Simulation summary

According to r²SCAN+rVV10 with HSE06 band edges, hexagonal Hf₂S (0001)/tetragonal GeO₂ (100) (remark: this method failed a lab check: a barrier's change between two metals on one substrate) has a Schottky barrier Φ_n of -0.185 eV and a Schottky barrier Φ_p of 3.93 eV.
At the r²SCAN+rVV10 level, 4H SiC(10-10) on Immm Rb2PtS2(011) shows a work of separation per unit area of 0.994 J m⁻², a shortest film–substrate distance of 1.89 Å and an interface dipole of 2.85 eV.
At the r²SCAN+rVV10 level, delafossite PtCoO₂ (0001) grown on rhombohedral MnTiO₃ (0001) shows a shortest film–substrate distance of 2.11 Å and an interface dipole of 2.76 eV.
At the r²SCAN+rVV10 level, Im-3m Li(110) on P-6m2 NbN(10-10) shows a work of separation per unit area of 2.20 J m⁻², a shortest film–substrate distance of 2.15 Å and a Φ(film) − Φ(substrate) of -2.37 eV.
At the r²SCAN+rVV10 with HSE06 band edges level, a cubic BaSe (100)/monoclinic HfO₂ (11-1) heterostructure shows a valence band offset (film relative to the substrate) of 2.40 eV and a conduction band offset (film relative to the substrate) of -0.600 eV.
According to r²SCAN+rVV10, Fm-3m Au(111) on R-3m RbSmSe2(0001) (remark: this method failed a lab check: work of separation) has a work of separation per unit area of 0.414 J m⁻².
At the r²SCAN+rVV10 with HSE06 band edges level, a monoclinic Ba₃As₁₄ (010)/tetragonal CuInSe₂ (110) heterostructure shows a valence band offset (film relative to the substrate) of -0.805 eV and a conduction band offset (film relative to the substrate) of 0.212 eV.
According to r²SCAN+rVV10 with HSE06 band edges, a cubic HfO₂ (111)/cubic CaSe (100) heterostructure has a valence band offset (film relative to the substrate) of -2.60 eV and a conduction band offset (film relative to the substrate) of -0.0104 eV.
At the r²SCAN+rVV10 level, cubic ScPd₃ (100) grown on chalcopyrite CuBS₂ (110) (remark: this method failed a lab check: work of separation) shows a work of separation per unit area of 1.63 J m⁻².
At the r²SCAN+rVV10 level, cubic NaCl (110) grown on orthorhombic GeS (100) shows a work of separation per unit area of 0.269 J m⁻², a shortest film–substrate distance of 3.04 Å and an interface dipole of 0.0936 eV.
At the r²SCAN+rVV10 level, rhombohedral Bi (01-15) grown on Ruddlesden-Popper Ba₂ZrS₄ (101) (remark: this method failed a lab check: work of separation) shows a work of separation per unit area of 0.448 J m⁻².
According to r²SCAN+rVV10 with HSE06 band edges, P2/c InTaO4(110) on R-3c Ba3W2O9(01-12) has a valence band offset (film relative to the substrate) of 0.0105 eV and a conduction band offset (film relative to the substrate) of 0.446 eV.
At the HSE06 + spin-orbit coupling level, the junction between InGaP (In content 56.25%) and GaAs on GaAs(110) shows a conduction band offset (second layer relative to the first layer) of -0.121 eV, a valence band offset (first layer relative to the second layer) of -0.425 eV, a theoretical E_g(first layer) of 1.85 eV and a theoretical E_g(second layer) of 1.30 eV.
At the r²SCAN+rVV10 level, tetragonal Ba₂ZnN₂ (110) grown on tetragonal CuInSe₂ (101) shows a work of separation per unit area of 1.20 J m⁻², a shortest film–substrate distance of 2.16 Å and an interface dipole of -2.57 eV.
At the r²SCAN+rVV10 with HSE06 band edges level, Pm-3m TbHg(110) on P-3m1 Mg3Nb6O11(11-20) (remark: this method failed a lab check: a barrier's change between two metals on one substrate; 4f levels left out) shows a Schottky barrier Φ_n of 0.614 eV and a Schottky barrier Φ_p of 0.568 eV.
According to r²SCAN+rVV10 with HSE06 band edges, a cubic RbAu (100)/tetragonal Ga₂Te₅ (121) heterostructure, fit 2 has a valence band offset (film relative to the substrate) of -0.0166 eV and a conduction band offset (film relative to the substrate) of -1.33 eV.
At the r²SCAN+rVV10 with HSE06 band edges level, trigonal NiTe₂ (0001)/trigonal HfS₂ (0001) (remark: this method failed a lab check: a barrier's change between two metals on one substrate) shows a Schottky barrier Φ_n of 0.258 eV and a Schottky barrier Φ_p of 1.59 eV.
According to r²SCAN+rVV10, rhombohedral Ge₄As₂Te₇ (0001) grown on InSe (0001) [P6₃/mmc] has a work of separation per unit area of 0.290 J m⁻², a shortest film–substrate distance of 3.96 Å and an interface dipole of -0.149 eV.
According to r²SCAN+rVV10 with HSE06 band edges, a cubic RbH (100)/tetragonal K₂HgO₂ (001) heterostructure has a valence band offset (film relative to the substrate) of 0.340 eV and a conduction band offset (film relative to the substrate) of 0.955 eV.
At the r²SCAN+rVV10 level, hexagonal C (0001) grown on SnSe (010) [Cmcm] (remark: this method failed a lab check: work of separation) shows a work of separation per unit area of 0.352 J m⁻².
According to r²SCAN+rVV10 with HSE06 band edges, an orthorhombic ZnSb (100)/cubic Cu₃NbS₄ (100) heterostructure has a valence band offset (film relative to the substrate) of 0.944 eV.
At the r²SCAN+rVV10 with HSE06 band edges level, P63/mmc Zr(0001) on R-3 Zn2SiO4(12-3-1), fit 3 (remark: this method failed a lab check: a barrier's change between two metals on one substrate) shows a Schottky barrier Φ_n of 0.394 eV and a Schottky barrier Φ_p of 4.46 eV.
At the r²SCAN+rVV10 level, hexagonal AlN (11-20) grown on HfO₂ (010) [Pbca] shows a work of separation per unit area of 4.75 J m⁻², a shortest film–substrate distance of 1.76 Å and an interface dipole of -0.910 eV.
According to r²SCAN+rVV10, P-4m2 AlGaAs2(001) [zincblende (100)] on Pm-3m BaSnO3(100), fit 2 has a shortest film–substrate distance of 1.84 Å.
According to r²SCAN+rVV10 with HSE06 band edges, γ′-Cu₃Al (001)/hexagonal WSe₂ (0001) (remark: this method failed a lab check: a barrier's change between two metals on one substrate) has a Schottky barrier Φ_n of 0.637 eV and a Schottky barrier Φ_p of 0.778 eV.
According to r²SCAN+rVV10 with HSE06 band edges, a cubic AlP (110)/rhombohedral KLaO₂ (0001) heterostructure, fit 4 has a valence band offset (film relative to the substrate) of -1.03 eV and a conduction band offset (film relative to the substrate) of -3.89 eV.
At the r²SCAN+rVV10 level, cubic Cs₂GeF₆ (111) grown on SiC (111)A [F-43m], fit 2 shows a shortest film–substrate distance of 2.45 Å.
At the r²SCAN level, ZrPtGa in P-62c shows a calculated density of 11.23 g/cm^3, an energy relative to competing phases of -86 meV atom⁻¹, an E_coh per atom of 5.82 eV/atom and a DOS at the Fermi level of 0.36 per eV per atom.
According to r²SCAN+rVV10 with HSE06 band edges, a cubic CdTe (111)A/rhombohedral Bi₂Te₃ (0001) heterostructure, fit 2 has a valence band offset (film relative to the substrate) of 0.710 eV and a conduction band offset (film relative to the substrate) of 1.74 eV. Experiment gives the interface of CdTe with Bi2Te3 a valence band offset of 0.22 eV (Bi2Te3's edge is the higher, (111) face, type-I interface on CdTe(111), XPS and UPS) and a conduction band offset of 1.12 eV (CdTe's edge is the higher, (111) face, type-I interface on CdTe(111), XPS and UPS).
According to r²SCAN+rVV10 with HSE06 band edges, an orthorhombic BaTiO₃ (010)/tetragonal AlInP₂ (112) [zincblende (110)] heterostructure, fit 2 has a valence band offset (film relative to the substrate) of -3.34 eV and a conduction band offset (film relative to the substrate) of -2.01 eV.
According to r²SCAN, the GaAs (110)–Dy interface has an interface energy E_int of -5.00 J m⁻².
At the r²SCAN+rVV10 level, fcc Pt (111) grown on orthorhombic Nb₂B₃ (010) shows a work of separation per unit area of 5.30 J m⁻², a shortest film–substrate distance of 2.49 Å and a Φ(film) − Φ(substrate) of 1.69 eV.